{"formula": "Sr₂Pd₂Sn", "sg": "C2/c", "xc": "DFT-r2SCAN", "interband imaginary permittivity ε″ at 3 eV": 7.2, "interband imaginary permittivity ε″ at 5 eV": 4.7}
{"formula": "SrCu₃", "sg": "Pmmn", "xc": "DFT-r2SCAN", "interband imaginary permittivity ε″ at 0.5 eV": 79, "interband imaginary permittivity ε″ at 0.75 eV": 26, "interband imaginary permittivity ε″ at 1 eV": 13, "interband imaginary permittivity ε″ at 1.25 eV": 17, "interband imaginary permittivity ε″ at 1.5 eV": 16, "interband imaginary permittivity ε″ at 2 eV": 8.7}